Simulation summary

When La_In in La3InO6 in Cmc2_1 is calculated with r2SCAN with HSE06 band edges (remark: further charges may be stable), the (0/-2) defect level below the bottom of the conduction band is 0.55 eV. When Va_V in K3VO3S in P2_1/m is calculated with DD-RSH-CAM (remark: further charges may be stable), the donor ionization energy (+1/0) is 2.69 eV. When Ti_Pb in PbTi3O7 in P2_1/m is calculated with DD-RSH-CAM (remark: further charges may be stable), the (+2/+1) defect level below the bottom of the conduction band is 1.47 eV. We ran DD-RSH-CAM on Nd_Na in NaNdTiO4 in P4/nmm (remark: further charges may be stable; The perfect crystal gains by a distortion that a defect or a carrier set off in another calculation, so it is probably unstable at 0 K, and these numbers are for the undistorted form; 4f levels left out) and found that its (+2/+1) defect level below the bottom of the conduction band is 0.69 eV. We ran r2SCAN with HSE06 band edges on Cl_O in TiSnO4 in I4_1md (crystallographic site 8b, atomic coordinates (0, 0.2, 0.24)) (remark: further charges may be stable) and found that its donor ionization energy (+1/0) is 0.18 eV. We ran r2SCAN with HSE06 band edges on F_O in scheelite YNbO4 and found that its donor ionization energy (+1/0) is 1.15 eV. We ran r2SCAN with HSE06 band edges on Va_O in Li4TaNb3O12 in R3 (crystallographic site 9b, atomic coordinates (0.01, 0.38, 0.47)) (remark: further charges may be stable) and found that its (+2/+1) defect level below the bottom of the conduction band is 0.79 eV and its donor ionization energy (+1/0) is 0.54 eV. When H_i in Cs(NH3)NH2 in Pnma is calculated with r2SCAN with HSE06 band edges, the (+1/-1) defect level below the bottom of the conduction band is 0.88 eV. When H_i in Ba2VN3 in Cmce is calculated with DD-RSH-CAM, the donor ionization energy (+1/0) is 0.75 eV, the acceptor ionization energy (0/-1) is 2.25 eV and the (0/-1) defect level below the bottom of the conduction band is 0.59 eV. We ran r2SCAN with HSE06 band edges on V on W's site in Ba3W2O9 in R-3c (remark: further charges may be stable) and found that its (-1/-2) defect level below the bottom of the conduction band is 0.52 eV.